DFT results

rev-vdW-DF2 predicts that the reaction of adsorbed cyclo[CCCH2CH2CCHCH2CH] with adsorbed O to adsorbed cyclo[CCCH2CH2CCCH2CH] and OH on Ir(100) (remark: not checked against measurements) has a reaction energy E_rxn, non-interacting separate adsorbates of -0.59 eV.
r2SCAN+rVV10//rev-vdW-DF2 gives the reaction TiCp(NH)Cl3* → Ti(HCl)CpNCl2* on N/Ti-terminated TiN(100) (remark: this method puts whole depositions too far uphill) a reaction energy E_rxn, non-interacting separate adsorbates of 2.00 eV.
RPBE//rev-vdW-DF2 predicts that the elementary step N2O* → N2* + O* on PF3-covered Rh(111) with 3.0 preadsorbed PF3 per nm² (1.01 nm² surface supercell) (remark: not checked against measurements) has a reaction energy E_rxn, non-interacting separate adsorbates of -2.24 eV.
r2SCAN on r2SCAN+rVV10 geometries predicts that the reaction Si-O + NH3 → Si-NH2 + H-O of one molecule with one Si-O bond in densified amorphous SiO2 network (for one 1.63 Å Si–O bond selected for low product energy, attacked Si coordinated by 4 O, leaving O by 2 Si, Si–O–Si angle 138°) (remark: the same calculation in r2SCAN+rVV10 missed its lab check on reaction energies; the glass is a bond-switching model; other bonds change too) has an overall reaction energy from the free gas molecule and guest-free glass to the product (negative if downhill) of -0.05 eV.
RPBE//rev-vdW-DF2 predicts that the elementary step HCOOH* → HCOO* + H* on CH2CHCH2-covered Mo(110) with 2.7 preadsorbed CH2CHCH2 per nm² (1.12 nm² surface supercell) (remark: not checked against measurements) has a reaction energy E_rxn, non-interacting separate adsorbates of -1.22 eV.
rev-vdW-DF2 gives the splitting of SiH3SiH* into SiH3* and SiH* on the (010) face of NiSi terminated by nickel and silicon (b the shortest axis, c the longest) (remark: not checked against measurements; a pose with a barely broken bond is lower) a reaction energy E_rxn, non-interacting separate adsorbates of -0.07 eV.
optB88-vdW//rev-vdW-DF2 predicts that the dissociation of adsorbed CH2 to adsorbed CH and H on Sc/Si-terminated ScSi(010) (unit cell with c < a < b) (remark: not checked against measurements) has a reaction energy E_rxn, non-interacting separate adsorbates of -0.22 eV.
r2SCAN on r2SCAN+rVV10 geometries gives the reaction Si-O + CH3OH → Si-OCH3 + H-O of one molecule with one Si-O bond in amorphous porous organosilicate (SiCOH) with a 2:3 molar ratio of methyl groups to silicon (Si27C18O45H54 structural model) (for one representative 1.62 Å Si–O bond, attacked Si coordinated by 3 O and 1 C, leaving O by 2 Si, Si–O–Si angle 150°) (remark: the same calculation in r2SCAN+rVV10 missed its lab check on reaction energies; the glass is a bond-switching model) an overall reaction energy from the free gas molecule and guest-free glass to the product (negative if downhill) of 0.36 eV.
RPBE//rev-vdW-DF2 predicts that the reaction Al(Me-amd)(CH3)2* → Al(CH3)2* + Me-amd* on Al/Ru-terminated RuAl(110) (Me-amd: N,N'-dimethylacetamidinate) (remark: this method puts whole depositions too far uphill) has a reaction energy E_rxn, non-interacting separate adsorbates of -0.53 eV.
r2SCAN+rVV10//rev-vdW-DF2 gives Cl loss from SiCl4* to give SiCl3* and Cl* on the Si-terminated (110) facet of Mo3Si already carrying 5.9 Si adatoms per nm² (1.35 nm² surface supercell) (remark: not checked against measurements) a reaction energy E_rxn, non-interacting separate adsorbates of 0.19 eV.
optB88-vdW//rev-vdW-DF2 predicts that the cleavage of Al(C2H5)Cl2* into Al(C2H5)Cl* and Cl* on the Al/Cu-terminated (101) surface of θ-phase CuAl2 (remark: this method puts whole depositions too far uphill) has a reaction energy E_rxn, non-interacting separate adsorbates of 0.09 eV.
rev-vdW-DF2//r2SCAN+rVV10 gives the reaction O-H* + O-La(iPrCp)2* → (O)2La(iPrCp)* + iPrCpH (later ligand exchange; following O-H* + La(iPrCp)3 → O-La(iPrCp)2* + iPrCpH; the grafted La is bonded to one O and two OH of the surface) on hexagonal La2O3(0001) hydroxylated to 10.0 OH/nm² (surface cell area 1.20 nm²) (remark: not checked against measurements) a reaction energy ΔEr to the isolated products of 1.56 eV, an energy of reaction to the separated products, best of the sites examined of 1.50 eV, an energy change of reaction up to the adsorbed products of 0.69 eV and a desorption energy E_des (gaseous product) of 0.87 eV.